First-principles data

- MgSc3In2 (P-3m1, no. 164), (10-10)-oriented surface, 4.3 Å film: PBEsol workfunction 3.6 eV